wurtzite ZnO (space group P63mc), Li on Zn's site next to interstitial H, charge 0, atom: O with 1 H at 0.97 Å and 3 Zn at 2.04 Å, 1.0 Å from the defect by HSE06 ΔSCF on r²SCAN geometries (remark: such values missed their lab check) -> O 1s core-level shift relative to the perfect crystal 2.11 eV
amorphous In-Ga-Zn oxide (In:Ga:Zn = 1:3:2), O atom (neighbours Ga at 1.88 Å (which has 4 O), Ga at 2.02 Å (5 O), In at 2.17 Å (6 O)), defect-free, quenched sample 3 by r²SCAN ΔSCF (remark: not checked against measurements; a learned potential made the glass) -> core-electron binding energy shift ΔCEBE of O 1s from the O mean in the defect-free film -0.29 eV
amorphous Al2O3 film on amorphous In3GaZn2O8, O atom (bonded to 1 H at 1.00 Å and 2 Al at 1.80 to 1.83 Å; bonded to the added H; 2.0 Å into the amorphous Al2O3 from the interface) at an O vacancy with added 2 H (charge +4; 0.3 Å into the amorphous In3GaZn2O8 from the interface) in a stack by r²SCAN ΔSCF on HSE06 geometries (remark: atoms' shifts narrowly missed their lab check; one small model of the interface; includes a wider rearrangement of the stack; the passivant doesn't stay bonded at the defect; a lower structure may be missing; includes this model's interface dipole) -> O 1s core-level shift with respect to the mean binding energy in the interior of a-In3GaZn2O8 without the defect 3.32 eV
amorphous InGaZnO4 of low density (4.75 g/cm³), O atom (neighbours Zn at 1.99 Å (which has 3 O), Zn at 2.05 Å (3 O), In at 2.16 Å (5 O), In at 2.17 Å (5 O); 2.8 Å from the defect) at an O vacancy (charge 0; the missing O was bonded to 1 In and 3 Zn; nearest metals Zn at 1.6 Å, In at 1.6 Å, Zn at 2.3 Å, Zn at 3.0 Å and Zn at 3.1 Å) by r²SCAN ΔSCF (remark: not checked against measurements; a learned potential made the glass; includes a lasting rearrangement of the glass) -> core-electron binding energy shift ΔCEBE of O 1s from the O mean in the defect-free film 0.10 eV